Simulation summary

| formula | space group | case | theory | remark | result |
|---|---|---|---|---|---|
| orthorhombic Zr2Sn3Si | Pmma | - | r2SCAN meta-GGA | - | net spin moment 0.00 Bohr magnetons per atom |
| orthorhombic FeIr2 | Cmmm | - | r2SCAN meta-GGA | - | formation enthalpy -0.10 eV atom⁻¹ |
| SrV2O5 | Pmmn | (111) surface | r2SCAN meta-GGA | - | surface energy γ 0.84 J m-2 |
| (100)-oriented orthorhombic Li6Au surface | Cmcm | - | GGA-PBEsol | - | surface energy γ 0.55 J m-2 |
| CuAu-ordered Ga2SbAs | P-4m2 | - | r2SCAN+rVV10 | - | formation enthalpy -0.29 eV atom⁻¹ |
| AuSbS | Pnma | - | HSE06 hybrid DFT | without spin-orbit coupling | computed band gap 0.00 eV |
| tetragonal CaSmAlO4 | I4mm | - | r2SCAN meta-GGA | - | r2SCAN Boltzmann-transport lattice thermal conductivity κ_l along the best-conducting direction at room temperature 7.38 W/mK |
| hexagonal Y3Zr2Sb3 | P6_3/mcm | - | r2SCAN+rVV10 | - | volume per atom 25.0 Å3/atom |
| BeZnSi2As4 | I-4 | - | a thermal average over PBEsol's bands (fitted to HSE06's, with spin-orbit coupling) | - | m*_cond (electrons) 0.35 m_0 |
| monoclinic Bi4MgO9 | P2/c | - | r2SCAN meta-GGA | - | ε_elec from r2SCAN 5.72 |
| tetragonal PbGeO4 | I-4 | - | r2SCAN meta-GGA | - | net spin moment 0.00 Bohr magnetons per atom |
| Hf4GaC2 | Cmcm | - | r2SCAN meta-GGA | - | phonon-limited resistivity at room temperature along the most conductive direction (r2SCAN) 20.90 micro-ohm cm |
| (100)-oriented monoclinic Sr3ZnIn surface | P2_1/m | - | r2SCAN meta-GGA | - | surface energy γ 0.48 J m-2 |
| hexagonal Rb3Mo2Br9 | P6_3/mmc | - | r2SCAN+U+rVV10 | - | net spin moment 0.00 Bohr magnetons per atom |
| tetragonal Ba2S3 | I4_1md | - | G₀W₀@r2SCAN | - | minimum vertical gap from one-shot GW before the excitonic correction 3.37 eV |
| orthorhombic K2SeS2 | Cmc2_1 | - | r2SCAN+rVV10 | without LO-TO splitting | top zone-centre optical mode 375 cm^-1 |